First-principles data

1. cubic perovskite BaO3Zr: PBE bulk modulus 150 GPa